| Crystal | Space group | System | Method | Remark | Result |
|---|---|---|---|---|---|
| V4SiAs4 | P21/m | - | r2SCAN+rVV10 | - | atomic volume 15.7 Å³ per atom |
| CoNi2Ge2 | C2/m | - | r2SCAN meta-GGA | the magnetic order is undecided | highest magnetic moment on any atom 2.01 Bohr magnetons; magnetization 0.33 T; magnitude of the spin polarisation of the Fermi-level density of states 24 %; energy of the lowest non-ferromagnetic order relative to the ferromagnetic state 0.0 meV per magnetic atom |
| LiNbFeGa | F-43m | - | r2SCAN meta-GGA | - | calculated band gap 0.00 eV |
| TiCo2Be | Fm-3m | - | r2SCAN meta-GGA | - | shear modulus μ 126 GPa; Young's modulus 315 GPa |
| L21 Ru2MnGa | - | double counting: fixed, kelvin: 600 | PBEsol+DMFT at 600 K with a fixed double counting, paramagnetic | - | DMFT gap in the paramagnetic phase 0.0 eV; DMFT local moment m_loc on long timescales 2.90 Bohr magnetons; instantaneous local moment from dynamical mean-field theory 3.18 Bohr magnetons |
| BaCr5Fe3 | P4/nmm | - | r2SCAN meta-GGA | the magnetic order is undecided | magnetic moment per atom 0.37 μB/atom |
| Mo3O5(OH) | P21/c | - | r2SCAN meta-GGA | - | theoretical density 6.30 g cm⁻³; decomposition energy (negative if stable) 49 meV/atom; cohesive energy E_c 5.48 eV atom⁻¹; DOS at E_F 0.20 per eV per atom |
| Ni12Al11Si | P3 | - | r2SCAN, harmonic | - | min. optical phonon freq. at Γ (DFT-r2SCAN, neg. if imag.) 141 1/cm; highest optical phonon frequency at the Gamma point calculated with r2SCAN without LO/TO splitting 416 1/cm; minimum r2SCAN phonon frequency at cell-doubling zone-boundary points (negative if imaginary) 81 1/cm; phonon ω_min (r2SCAN, negative if imaginary, else 0) 0 1/cm; maximum phonon energy ħω_max (r²SCAN) 417 1/cm; ⟨ω_ph⟩ (r2SCAN) 257 1/cm |
| PO2 | R3m | - | r2SCAN+rVV10 | - | magnetic moment per atom 0.00 μB/atom |
| La2Mo2Te5 | C2/m | - | r2SCAN+rVV10 | - | magnetic moment per atom 0.00 μB/atom |
| Bi2Te2O7 | C2/m | - | r2SCAN meta-GGA | - | magnetic moment per atom 0.00 μB/atom |
| Fe4AlGeO8 | P213 | - | r2SCAN meta-GGA | - | shear modulus μ 80 GPa; Young's modulus 211 GPa |
| Ba3Sn4Ge2 | C2/m | - | r2SCAN meta-GGA | - | atomic volume 33.3 Å³ per atom |
| LiMg6GaO8 | P4/mmm | - | r2SCAN meta-GGA | - | atomic volume 9.2 Å³ per atom |
| FeCoB | Fmmm | - | DFT (PBEsol) | - | enthalpy of formation -0.34 eV atom⁻¹ |
| NaLi3Sr2S4 | P3m1 | - | r2SCAN+rVV10 | - | Young's modulus 72 GPa |